OH-terminated amorphous SiO2 (4.1 OH nm⁻²), band of the C-C stretch of CH bonded to two C and Ru (the lower in wavenumber of 2 such; one mode per cell) at the reacting site before the step O-H* + O-Ru(C5H5)* → (O)2Ru* + CpH (earlier: RuCp2 binds at O-H and loses Cp as CpH), 1.5 nm² supercell by PBEsol (remark: not checked against measurements; one small patch, and a learned potential made the glass; rough, from few k-points) -> per-cell infrared absorption intensity summed over x and y in the surface plane 9.7 km/mol
adsorbate-free Ru(0001), band of the symmetric Ru-C stretch of CH3 bonded to three Ru (2 modes per cell) at the reacting site before the step AlMe2* → AlMe* + Me* (earlier: AlMe3 monomer dissociates at its bond to Me), 1.0 nm² supercell by r2SCAN+rVV10 (remark: not checked against measurements; one Me had left the Al atom beforehand, which the equation doesn't show; other bonds also changed, which the equation doesn't show) -> out-of-plane IR intensity per cell 0.5 km/mol
β-Si3N4(0001) functionalized with NH2 at 6.0/nm² and NH at 6.0/nm², band of the wag of NH2 bonded to Hf and Si (mixed with the skeletal bend at Si bonded to four N; the lower in wavenumber of 2 such; one mode per cell) at the reacting site after the step N-HfCl(NH2)2* + NH3 → N-Hf(NH2)3* + HCl (earlier: HfCl4 binds at N-H and loses Cl as HCl, then NH3 replaces the grafted group's Cl with NH2, releasing HCl (twice)), 1.5 nm² supercell by r2SCAN+rVV10 (remark: not checked against measurements; the product may have lower forms; less sure, as it couples to atoms that were held) -> out-of-plane IR intensity per cell 0.0 km/mol
Si(100)-(2×1)-H phase with all dimers doubly occupied as H–Si–Si–H, band of the twist of CH2 bonded to C and N (mixed with the rock of CH3 bonded to C; wag of CH2 bonded to C and N; 6 modes per cell) at the reacting site after the step Si-H* + Hf(NEt2)4 → Si-Hf(NEt2)3* + HNEt2, 1.2 nm² supercell by rev-vdW-DF2 (remark: not checked against measurements; the product may have lower forms) -> out-of-plane IR intensity per cell 12 km/mol